Calculated properties

r2SCAN meta-GGA gives a (111)-oriented surface of tetragonal Rb2PdGeO4 (No. 86) an ionization potential of 2.77 eV. Experiment gives ZnTi1.5O4 (alloy, spinel, Fd-3m) a density of 4.52 g/cm³ (X-ray density). r2SCAN meta-GGA predicts that Zn2Ti3O8 (Pmn21) has a density of 4.80 g/cm³ and a cohesive energy of 5.83 eV/atom. DFT (PBEsol) gives hexagonal Hf5Ge3B (No. 193) a bulk modulus of 151 GPa. r2SCAN meta-GGA gives monoclinic CoNiSi2 (No. 11) a shear modulus of 83 GPa and a Young's modulus of 218 GPa.